Computed values

[PET-MAD corrected by r2SCAN, by classical dynamics] Ba2HfZrO6 (barium hafnium zirconium oxide) (space group Fm-3m, No. 225), element: O, temperature: 1200, vacancies: 2: Ea for O diffusion (2% O-site vacancies, DFT-corrected MLIP-MD) = 0.82 eV
[PET-OMat corrected by r2SCAN, by classical dynamics] calcium uranate (space group R-3m, No. 166), element: O, temperature: 1200, vacancies: 2 (remark: the mean slope of a curved Arrhenius plot): Ea for O diffusion (2% O-site vacancies, DFT-corrected MLIP-MD) = 0.32 eV